baddeleyite-type hafnium dioxide, complex of a scandium-on-hafnium substitution and a sulfur-on-oxygen substitution (Sc_Hf–S_O) / HSE06 hybrid DFT (remark: a level of S_O–Sc_Hf may be missing) / metastable (0/+1) level relative to the valence band maximum 2.89 eV / metastable (0/+1) level's depth below the conduction band minimum 2.79 eV / metastable (−1/0) level relative to the valence band maximum 1.82 eV / metastable (−1/0) level's depth below the conduction band minimum 3.87 eV